Calculations on Hg2AlIn7Sb8Te2 (Pm) with PET-OMAD-S (machine-learned potential) yield a Hill-averaged shear modulus G_H of 19.24 GPa, a polycrystalline Young's modulus (Hill) of 50.00 GPa, an ω_max(Γ) of the simulation cell of 290.0 cm^-1, a formation energy referenced to the R3m phases of HgIn4Sb4Te and HgAl4Sb4Te of 4.397 meV per atom, a Hill-averaged Poisson ratio of 0.299 and a speed of sound (longitudinal, polycrystalline) of 3.345 km s⁻¹.
With PBEsol, we obtain for the (110) surface of TiTaMnIr (F-43m) (4.3 Å film) a vacuum work function of 4.49 eV.
Calculations on a (110)-oriented surface of TaFe (Pm-3m) (thickness t = 6.4 Å) with PBEsol+DMFT yield a largest local d moment surviving at long times in the paramagnet of 0.539 μ_B, a largest equal-time local magnetic moment of any d shell of 1.802 μ_B and an effective mass enhancement of 1.476.
Calculations on Be replacing Ge (Be(Ge)) in L12 Ni3Ge (Pm-3m) (1/8 substitution) with PBEsol yield an energy of substitution of 0.81 eV.
Calculations on a neutral Cu monovacancy (V(Cu)) in MoCuAl2 (P4/mmm) (calculated in a cell of 32 atoms) with HISS yield a DOS within ~0.4 eV of E_F of 0.218 states/eV per atom, a spin polarization P close to the Fermi level of 37.33 % and a largest on-site spin moment of 0.715 μ_B.
With SCAN+rVV10, we obtain for Bi replacing Pb (Bi(Pb)) (7-fold site) in Pb3Zr2TiO9 (Cm) (1/9 substitution) (remark: doubtful: it includes the strain energy of another functional's geometry) an energy of substitution of 2.12 eV.
Calculations on Sc2Rh6B (Fm-3m) with MS0 yield a DOS within ~0.4 eV of E_F of 0.623 states/eV per atom.
With r²SCAN, we obtain for a (110)-oriented surface of RhPtPd2Ga2 (Pmc21) (thickness t = 3.6 Å) a vacuum work function of 4.84 eV.
Calculations on Y2Ag2Sn (P4/mbm) with HSE06 yield a computed E_g of 0.00 eV.
With r²SCAN, we obtain for cubic rhenium trioxide a DOS within ~0.4 eV of E_F of 0.211 states/eV per atom.
With r²SCAN, we obtain for neutral Hg on the Te site (Hg(Te)) in ordered Cd0.5Hg0.5S0.75Te0.25 (Pm) (32-atom simulation cell, with respect to the elemental phases) an E_f of 1.16 eV.
Calculations on the (101) surface of ZrPd2Zn2 (P4/mbm) (10.6 Å film) with rev-vdW-DF2 (remark: doubtful: it includes the strain energy of another functional's geometry) yield a surface energy of 1.68 J/m².
With LDA, we obtain for a (001)-oriented surface of MgAgBi (P4/nmm) (thickness t = 20.6 Å) a DOS within ~0.2 eV of E_F of 0.231 states/eV per atom.
Calculations on Ge replacing As (Ge(As)) in Al3AsSb2 (I-4m2) (1/9 substitution) with r²SCAN yield a lattice parameter along the a axis of 4.253 Å, a length of lattice vector c of 18.04 Å, a mean dopant-site bond length (CN = 4) of 2.491 Å and a relative change in volume per atom of 0.127 %.
With r²SCAN, we obtain for a (100)-oriented surface of SrMgAg (P4/nmm) (thickness t = 9.1 Å) a surface energy of 0.63 J/m².
With EV93, we obtain for a (001)-oriented surface of iron metagermanate clinopyroxene (thickness t = 10.0 Å) a net magnetic moment μ of 0.80 μB/atom.
Calculations on Cd substituting for Mg in MgLaPd4In2 (R-3m) (1 in 4) with r²SCAN yield a DOS within ~0.4 eV of E_F of 0.472 states/eV per atom.
Calculations on a film with its surfaces parallel to the (110) planes of Ta5Mo4Co (~9 Å thick, outermost Co replaced by Ru) with BEEF-vdW (remark: doubtful) yield a vacuum work function of 4.84 eV.
Calculations on a (101)-oriented surface of Nb4NiP (P4/mcc) (thickness t = 7.7 Å) with HSE06 yield a computed E_g of 0.00 eV.
Calculations on a (100)-oriented surface of Hf2TiN (Immm) (thickness t = 11.3 Å) with r²SCAN yield a mean nearest-neighbour (NN) spacing of 2.112 Å, a z_max − z_min of the slab's atomic positions of 9.867 Å and a minimum interatomic distance of 2.044 Å.
With LDA, we obtain for TaPd3 (Pmmn) a computed E_g of 0.00 eV.
With r²SCAN, we obtain for a (110) film of Sr2Sn2Bi (about 9 Å thick (on the ordered crystal's own axes), with Ge for the outermost Sn) a vacuum work function of 2.97 eV.
Calculations on a (110) film of Pd3In2Sb (about 12 Å thick (on the ordered crystal's own axes)) with MS-PBEl yield a DOS within ~0.2 eV of E_F of 0.465 states/eV per atom.
Calculations on the (010) surface of Hg2Zn3Se4Te (R3m) (6.3 Å film) with MS-B86bl yield a computed E_g of 1.34 eV.